1. Sb(N(CH3)2)3 + CH3 → Sb(CH3NCH2)(N(CH3)2)2 + CH4 in the gas phase: ωB97X-D3(BJ) Δ‡S at 298 K and 1 bar (doublet PES, referenced to separated reactants) -129.6 J/(mol K), ZPVE term in the enthalpy barrier for the doublet channel with respect to infinitely separated reactants -2.7 kJ/mol